Computed values

## InGaZnO4 (amorphous, quench rate = 3 K/ps), O atom (neighbours Zn at 1.96 Å (which has 4 O), In at 2.10 Å (6 O), Zn at 2.14 Å (4 O), In at 2.20 Å (5 O)), undefected host, quenched structure no. 6, broadening width 1 eV, energies corrected to reproduce the experimental peak in ZnO
r2SCAN with a full core hole results
remark: such values missed their lab check; a learned potential made the glass
onset of the O K-edge absorption (where the cross-section reaches 0.25 Mb): 531.86 eV
centroid of the O K-edge absorption (over 528 to 548 eV): 538.32 eV
peak energy of the O K-edge absorption (1st of 3 peaks): 533.3 eV
peak energy of the O K-edge absorption (2nd of 3 peaks): 537.3 eV
peak energy of the O K-edge absorption (3rd of 3 peaks): 544.6 eV

## amorphous ternary oxide containing indium and gallium in a mole ratio of 1 to 2, O atom (neighbours Ga at 1.90 Å (which has 4 O), Ga at 2.02 Å (5 O), In at 2.04 Å (4 O); 3.97 Å from the defect) at an O vacancy (charge +2; the missing O was bonded to 3 Ga; nearest metals Ga at 2.1 Å, Ga at 2.4 Å, Ga at 2.5 Å, In at 3.2 Å and Ga at 3.3 Å), 1 eV line broadening, absolute energy scale set by the measured peak of ZnO
r2SCAN with a full core hole results
remark: such values missed their lab check; a learned potential made the glass
onset of the O K-edge absorption (where the cross-section reaches 0.25 Mb): 531.95 eV
centroid of the O K-edge absorption (over 528 to 548 eV): 538.62 eV
peak energy of the O K-edge absorption (1st of 4 peaks): 533.9 eV
peak energy of the O K-edge absorption (2nd of 4 peaks): 538.3 eV
peak energy of the O K-edge absorption (3rd of 4 peaks): 541.7 eV
peak energy of the O K-edge absorption (4th of 4 peaks): 545.2 eV